First-principles data

| compound | case | theory | remark | result |
|---|---|---|---|---|
| alpha-beryllium oxide | cobalt at the beryllium position (Co(Be)) | G0W0 from r2SCAN + r2SCAN relaxation energies | less sure for a partly filled d or f shell; an unsure finite-size correction; the host's gap may be too narrow; not converged with the cell's size; not checked against measurements | (3-/2-) triple acceptor level above the valence band 9.91 eV |
| hydroxylated α-Al2O3(0001), with 15.3 bridging OH per nm² | ordered monolayer of the aminosilane C16H21NSi (O-H* + R-SiMe2(NMe2) → O-SiMe2R* + HNMe2, R = biphenyl-4-yl), 3.41 molecules per nm², 2 per cell | r2SCAN+rVV10 on rev-vdW-DF2 geometries | not checked against measurements; includes a rearrangement of the surface | SAM formation energy per molecule vs the unfunctionalized surface and gas-phase precursor (negative if exothermic) 0.33 eV |